First-principles data

compound	space group	case	functional	remark	result
a single N adatom on W(110)	-	-	r2SCAN+rVV10	not checked against measurements	adsorption energy relative to the free atom (negative = bound) -6.976 eV
amorphous In-Ga oxide (In:Ga = 1:2)	-	In atom (with a share of the trapped electrons; neighbours O at 2.01, 2.10 and 2.22 Å; nearest metal Ga at 2.49 Å; 2.19 Å from the defect) at an O vacancy (charge 0; the missing O was bonded to 1 In and 2 Ga; nearest metals Ga at 1.6 Å, Ga at 1.8 Å, In at 2.2 Å, Ga at 3.2 Å and Ga at 3.5 Å)	r²SCAN	such values missed their lab check, which had only other elements; a learned potential made the glass	C_Q (e²qQ/h) of ¹¹⁵In -492 MHz; asymmetry parameter of the nuclear quadrupole interaction 0.30
4H-carborundum	-	Si interstitial, 4H phase, S = 1/2 center with net charge -1 e, local symmetry close to C1	HSE	this charge is never the stable one	sum of C atomic spin populations 0.34 electrons; sum of Si atomic spin populations 0.66 electrons
the reaction Ru(cyclo[CCH2CH2CHCHCH2CH2CH])(CO)3* → Ru(CO)3* + cyclo[CCH2CH2CHCHCH2CH2CH]* on Ru(0001)	-	-	rev-vdW-DF2	the saddle is mainly another motion than the bond's breaking	TS Ru···C distance (bond cleavage) 2.17 Å; abs(ν$_{imag}$) at the TS, rigid slab 56 1/cm; net QTAIM charge on the adsorbate in the transition state -1.23 e; ZPE correction to the forward barrier -0.01 eV
a-InZnO (In:Zn = 1:3)	-	O atom (bonded to 2 In and 2 Zn; 3.87 Å from the defect) at interstitial H (charge +1; as a hydroxyl; nearest metals Zn at 2.3 Å, Zn at 2.3 Å, Zn at 2.5 Å, Zn at 2.5 Å and In at 2.6 Å)	HSE06 on r2SCAN geometries	such values missed their lab check; a learned potential made the glass	C_Q (e²qQ/h) of ¹⁷O 2.59 MHz
hydroxylated α-Al2O3(0001), with 15.3 bridging OH per nm²	-	reaction O-H* + O-AlCl2* → (O)2AlCl* + HCl (later ligand exchange; following O-H* + AlCl3 → O-AlCl2* + HCl; the grafted Al is bonded to one O and two OH of the surface), 1.37 nm² cell	r2SCAN+rVV10	the saddle covers only part of the step	R(H-Cl) in the transition-state geometry, new bond 1.65 Å; transition-state interatomic distance of the O–H bond broken in the reaction 1.13 Å; transition-state interatomic distance of the Al–Cl bond broken in the reaction 3.39 Å; lower bound on the imaginary frequency of the transition state 48 1/cm
H/Si(100)-(2×1) at one H per dimer atom	-	reaction Si-H* + RuCp2 → Si-Ru(C5H5)* + CpH (RuCp2 = bis(cyclopentadienyl)ruthenium), 1.18 nm² supercell, gas pressure 10 Pa	transition-state theory on optB88-vdW//r2SCAN+rVV10	r2SCAN+rVV10 missed its lab check on sticking probabilities	Arrhenius activation energy E$_{a}$ with the adsorbed state as initial state, T = 250 °C 1.73 eV; log10 of the rate constant from the adsorbed state in s⁻¹ at 250 °C -3.8; log10 of the back-reaction rate constant in s⁻¹ at 250 °C 12.3; log10 of the reaction probability at 250 °C -14.9
loss of CF$_{3}$⁺ from gaseous GeH$_{3}$(CF$_{3}$)⁺ to leave neutral GeH$_{3}$	-	-	ωB97M-V//ωB97X-D3(BJ)	not checked against measurements	reaction energy for dissociation at 0 K 1.77 eV
Ti(N(CH$_{3}$)$_{2}$)2Cl$_{2}$ + Al(C$_{2}$H$_{5}$)$_{2}$ → Ti(N(CH$_{3}$)$_{2}$)2Cl + Al(C$_{2}$H$_{5}$)$_{2}$Cl (all species adsorbed on γ-TiAl(110), Al termination)	-	-	harmonic transition-state theory on r2SCAN+rVV10//rev-vdW-DF2	the same calculation in rev-vdW-DF2 missed its lab check on barriers; the slab's lower magnetic state isn't used; a reactant or product has no intact minimum	log10 of the site-normalized backward rate constant in s⁻¹ at unit coverages, 300 °C 7.4
Cl-covered Si(001)-2×1	-	reaction Si2H6(g) + Cl* → SiH3* + SiH3Cl(g) (exchange with a surface group; the two bonds swap partners) at a surface Ge atom next to Ge, 2.36 nm² cell	HSE06-D3(BJ)//r2SCAN+rVV10	not checked against measurements	adsorption energy before reaction, E(adsorbed) − E(separated) -0.29 eV; net reaction energy including product desorption, from separated reactants to separated products -0.75 eV; reaction energy from separated reactants to adsorbed products, before desorption -0.68 eV
Ru(C6H6)(chd) adsorbed on Al-terminated RuAl(100)	-	chd: 1,3-cyclohexadiene	rev-vdW-DF2	this method missed its lab check	E$_{ads}$ (negative if bound) -0.63 eV; formation energy E$_{f}$ with respect to solid ruthenium and gaseous CH$_{4}$ and H$_{2}$ 13.13 eV
β-Si$_{3}$N$_{4}$ (0001) with surface densities of 6.0 nm⁻² for NH$_{2}$ and 6.0 nm⁻² for NH	-	O atom (in C3H9HfO3; bonded to C and Hf; one of 3 alike) of the adsorbed product of the step N-H* + Hf(OMe)4 → N-Hf(OMe)3* + MeOH, θ = 0.67 nm⁻²	r2SCAN+rVV10	the product may have lower forms	O–C bond length 1.39 Å; O–Hf bond length 2.04 Å; height along the surface normal, measured from the adsorbate-free slab's topmost heavy atom 1.8 Å
melt-quenched amorphous InGaZnO$_{4}$ (quench rate 3 K/ps)	-	Ga atom (bonded to 5 O; 3.47 Å from the defect) at interstitial H (charge +1; as a hydroxyl; nearest metals Ga at 2.5 Å, Zn at 2.7 Å, Zn at 2.7 Å, In at 2.8 Å and Zn at 2.8 Å)	r²SCAN	such values missed their lab check; a learned potential made the glass	⁷¹Ga quadrupolar coupling constant C_Q 4.6 MHz; asymmetry parameter of the nuclear quadrupole interaction 0.84
hydrogenated amorphous silicon, with 10% H (modelled as H12Si108)	-	one CH4 molecule	transition-state theory on rev-vdW-DF2 on r2SCAN+rVV10 geometries	not checked against measurements; a learned potential made the glass; uncertain by an order of magnitude or more; a real film may be far more permeable; in some cells a lower path may be missing, or what the saddle joins is unconfirmed, or the barrier is only a lower bound for its path, or one of the path's saddles is unconfirmed, so the barrier may be too low	log10 permeability in mol/(m s Pa) at 25 °C (dilute-gas limit, median of 5 cells) -91.7; log10 permeability in mol/(m s Pa) at 200 °C (dilute-gas limit, median of 5 cells) -63.5; log10 permeability in mol/(m s Pa) at 400 °C (dilute-gas limit, median of 5 cells) -49.1
gaseous OtBu	-	name: tert-butoxyl radical	ωB97M-V//ωB97X-D3(BJ)	-	proportion of O 2p character in the vertically ionised molecular orbital 74 %; proportion of C 2p character in the vertically ionised molecular orbital 19 %; √⟨r²⟩ of the orbital emptied upon vertical ionization 1.4 Å
amorphous HfAl2O5	-	reaction Al-O + NH3 → Al-NH2 + H-O of one molecule with one Al-O bond, at one 1.79 Å bond picked as typical, with the attacked Al bonded to 4 O, and the leaving O to 1 Al and 2 Hf at angles of 120° and 128° to the bond	transition-state theory on r2SCAN+rVV10	not checked against measurements; a learned potential made the glass; other bonds change too; may be several orders of magnitude too high; the search is unsure in glasses with a metal; includes the molecule's move from another atom, where it may react more easily; rough, as the saddle's unstable mode wasn't resolved; the attacked bond doesn't fully break; a higher saddle may lie on the way; no tunnelling or back reaction	log10 rate coefficient (s⁻¹, molecule already at the bond, 25 °C) -29.0
Lu-Ni-Ga compound Lu$_{3}$NiGa$_{5}$	#189	structure optimized with r2SCAN	r²SCAN	-	ρ₀λ product along a (constant mean free path approximation) 29.5 ×10⁻¹⁶ Ω m²; resistivity–mean free path product for transport along c, constant-λ approximation 25.9 ×10⁻¹⁶ Ω m²; resistivity-mean free path product ρλ in the constant-λ approximation (from the orientationally averaged conductivity) 28.2 ×10⁻¹⁶ Ω m²
indium-doped wurtzite GaN (33.3% of cation sites)	-	biaxially strained (+3%) (0001) film, single Ga$_{32}$In$_{16}$N$_{48}$ SQS, coherent polarization reversal through the layered hexagonal phase	GGA-PBEsol	not checked against measurements	ferroelectric switching energy barrier 366.5 meV per formula unit; energy difference between the reversed and initial states at fixed dopant positions 0.2 meV per formula unit; P$_{s}$ = ΔP/2 along the c axis 112.8 μC cm⁻²
gas-phase reaction SiCl(CH3)3 + Si(OCH3)(OSiH3)3 → Si(CH3)3(OSi(OSiH3)3) + CH3Cl	-	second reactant: a molecular model of a methoxy group; surface modeled: silica	ωB97X-D3(BJ)	-	new Si–O bond length in the first product 1.66 Å; MBO of the newly formed Si–O bond in product 1 1.03; Hirshfeld charge of the reaction-site Si atom in the first product 0.46 e; distance between the newly bonded C and Cl atoms in the second product 1.77 Å; Mayer's bond order for the new carbon-chlorine bond in the second-listed product 0.97; Hirshfeld atomic charge of C in the second reaction product -0.08 e
amorphous Ga2O3	-	O atom (bonded to 3 Ga; 3.30 Å from the defect) at an O vacancy holding two H (charge +2; as one H on metal and a hydroxyl; the missing O was bonded to 4 Ga; nearest metals Ga at 1.8 Å, Ga at 2.1 Å, Ga at 2.2 Å, Ga at 2.4 Å and Ga at 3.3 Å)	r²SCAN	such values missed their lab check; a learned potential made the glass	C_Q (e²qQ/h) of ¹⁷O 5.57 MHz; asymmetry parameter of the nuclear quadrupole interaction 0.31
amorphous In-Ga-Zn oxide (In:Ga:Zn = 1:1:4)	-	O atom (bonded to 1 In, 1 Ga and 2 Zn; 3.25 Å from the defect) at an O vacancy (charge 0; the missing O was bonded to 4 Zn; nearest metals Zn at 1.5 Å, Zn at 1.8 Å, Zn at 1.9 Å, Zn at 2.8 Å and Zn at 3.3 Å)	r²SCAN	not checked against measurements; a learned potential made the glass; with the core hole its sign may differ	O 1s XPS binding energy shift (initial-state approximation) referenced to the mean of all O sites in the defect-free film 0.25 eV; initial-state chemical shift of the O 1s XPS binding energy from the same atom's defect-free value 0.09 eV
CHNH2 adsorbed on Al/Ni-terminated NiAl(110)	-	-	optB88-vdW//rev-vdW-DF2	the same calculation in rev-vdW-DF2 missed its lab check	E$_{form}$ (ref. CH$_{4}$(g), NH$_{3}$(g), H$_{2}$(g)) 1.39 eV
diffusion of the Ir vacancy in bulk IrAl	-	-	RPBE	the same calculation in r2SCAN missed its lab check	E$_{mig}$ 4.24 eV
fragmentation of an isolated HfCl$_{4}$(CO) molecule into HfCl$_{4}$⁻ and CO upon electron attachment	-	-	r2SCAN-D4//ωB97X-D3(BJ)	not checked against measurements	thermodynamic threshold energy at 0 K -0.84 eV
[Hg(H$_{2}$O)$_{6}$]2+ cation in aqueous media	-	six-coordinate octahedral, total spin 0	B3LYP-D4/C-PCM with 12 explicit outer waters	-	mean Hg–O(aqua) distance 2.422 Å; mean H-bond count with outer waters (solute as donor) 11; ⟨n$_{HB}$⟩ accepted from outer-shell waters 3.5
Sc-Au-Sn compound Sc$_{2}$Au$_{2}$Sn	#127	structure optimized with r2SCAN	r2SCAN+SOC + Boltzmann transport with a constant mean free path	the same calculation in r2SCAN missed its lab check; so anisotropic that a polycrystal's value can lie far from the mean	normal Hall coefficient at 295 K (low field along a, negative for n-type conduction) -1.58 ×10⁻¹⁰ m³/C; ordinary Hall resistivity per unit field ρ$_{H}$/B at 295 K for weak B along c (negative for electron-like conduction) 11.1 ×10⁻¹⁰ m³/C; ordinary ⟨R$_{H}$⟩ (295 K, B → 0, orientation average) 2.64 ×10⁻¹⁰ m³/C
Li-In compound Li$_{3}$In$_{2}$	#166	structure optimized with r2SCAN	r2SCAN + Boltzmann transport with a constant mean free path	this method missed its lab check	normal Hall coefficient at 295 K (low field along a, negative for n-type conduction) 2.57 ×10⁻¹⁰ m³/C; ordinary Hall resistivity per unit field ρ$_{H}$/B at 295 K for weak B along c (negative for electron-like conduction) 5.60 ×10⁻¹⁰ m³/C; ordinary ⟨R$_{H}$⟩ (295 K, B → 0, orientation average) 3.58 ×10⁻¹⁰ m³/C
gaseous FeCpMe(CO)⁺	-	quartet, cation of: carbonyl(cyclopentadienyl)(methyl)iron	ωB97X-D3(BJ)	a ground state's spin is unsure	minimum center–ligand bond length r(Fe–C) 1.946 Å; longest Fe–C distance from the central atom to a ligand 2.270 Å; bond angle ∠(C–Fe–C) 104 degrees; C-Fe-Cp angle (min.) 123 degrees; maximum C–Fe–Cp_cent angle 133 degrees
Cu$_{2}$O (red copper oxide)	#224	Pt substituting for Cu, Δμ$_{i}$ = 0 for all elements, relative to the elemental phases	HSE	a hybrid suits this metal reservoir poorly; not checked against measurements	ΔH$_{f}$ (E$_{F}$ = E$_{VBM}$ + E$_{g}$/2) 1.08 eV; ground-state defect charge for E$_{F}$ − E$_{V}$ = E$_{g}$/2 0.00 e; defect formation energy ΔH$_{D}$,q (q = 0, E$_{F}$ = E$_{V}$) 1.08 eV; defect formation energy ΔH$_{D}$,q (q = -1, E$_{F}$ = E$_{V}$) 2.25 eV
indium-doped wurtzite AlN (8.33% of cation sites)	-	fully relaxed Al$_{44}$In$_{4}$N$_{48}$ supercell, one special quasi-random structure	DFT-LDA	-	κ$_{⊥}$ (static, perpendicular to c, fixed strain) 8.38; κ$_{33}$ (static, fixed strain) 9.83
monoclinic hafnium(IV) oxide	#14	Sn substituting for Hf, charge +1, spin 1/2, about C1 symmetry, nucleus: O with 2 Hf at 2.05 to 2.08 Å and 1 Sn at 2.10 Å, 2.71 Å from the atom with the most spin	r2SCAN on HSE06 geometries	-	e²qQ/h for ¹⁷O -1.26 MHz; Voronoi atomic spin population ρ 0.062 electrons
pair of neutral Sc and Ti atoms in vacuum	-	lowest electronic state found, interaction energy divided by the bare nuclear Coulomb repulsion	scalar-relativistic r2SCAN	not checked against measurements	φ(r = 0.5 Å) 0.0692; φ(r = 0.6 Å) 0.0484; φ(r = 0.7 Å) 0.0321